Task: estimate the PET-OMat-S (machine-learned potential) result for orthorhombic CuSn4 [#68].
Answer: mean atomic volume 25 Å³/atom

Q: What does r²SCAN give for a (100)-oriented slab of ZnO (thickness ~11 Å, Cu replacing the outermost Zn atoms) (remark: doubtful: a missing or small moment may come from starting with too little spin, or none)?
A: The vacuum work function is 5.8 eV.